Simulation summary

According to r2SCAN meta-GGA, the (100) surface of BaAl2S4 (I422) has a VBM depth below vacuum of 6.43 eV.